## Lu2ZnTiO6 (space group R-3), on the lattice of La2ZnTiO6
r2SCAN+D3(BJ)-ATM results
remark: without LO-TO splitting
highest zone-center phonon frequency: 670 cm⁻¹